DFT results

r2SCAN meta-GGA gives monoclinic Cd2TaNbO7 in Cm a mean distance from Nb to its 4 nearest neighbours of 1.869 Å and a mean distance from Ta to its 4 nearest neighbours of 1.882 Å.
HSE06 hybrid DFT predicts that monoclinic Li3Ba2NbN4 in C2/c has a mean distance from Nb to its 4 nearest neighbours of 1.943 Å.